First-principles data

PBEsol gives triclinic Cd₈O₂Se₅S (space group P1) a mixing energy relative to Cd₄OS₃ and Cd₄OSe₃ in the Pmn21 structure of 0.588 meV per atom.